When H interstitial near the m-HfO2(001)/a-SiO2 interface (site in a-SiO2 at 4.4 Å from interface no. 2, bound to 1 O in the +1 state and to 1 Si in the -1 state) is calculated with DFT (r2SCAN) (remark: one site in one model; its depth differs with its charge; the same calculation in HSE06 missed its lab check), the trap level E_t(+1/-1) above E_V of monoclinic HfO2 is 2.82 eV.